First-principles data

Task: estimate the r2SCAN result for Hf<sub>2</sub>GaC (R3m, No. 160).
Answer: lattice constant a 3.266 Å, lattice constant c 21.12 Å, density 11.20 g/cm³ and mean distance to the nearest neighbour 2.428 Å